Pt5In, (010) film, about 12 Å thick, with Cu for the outermost Pt
functional: DFT-PBEsol
work function: 4.2 eV